LiScPdGe (space group F-43m)
functional: DFT-PBEsol
theoretical max. energy gap near E_F: 0.660 eV
theoretical energy gap between occupied and unoccupied states: 0.660 eV

titanium vanadium oxide (TiVO4) (space group C222_1), (110) surface, 9.2 Å slab
functional: DFT (r2SCAN)
remark: doubtful: the cells may differ in a second way, such as a distortion that only some of them made, so their differences needn't come from the stated change
electron affinity χ: 4.88 eV

sodium manganese chloride (Na2Mn3Cl8) (space group R-3m), substitutional F on the Cl site (3-fold site), 1 out of 16
functional: DFT-PBEsol
total spin magnetic moment of the cell: 30 Bohr magnetons

intermetallic VFe2Pt9 (space group P4/mmm), neutral vacancy on the vanadium sublattice, 48-site supercell, all Δμ = 0 relative to the elemental phases
functional: PET-OMat-S (machine-learned potential)
formation energy E_f: 1.90 eV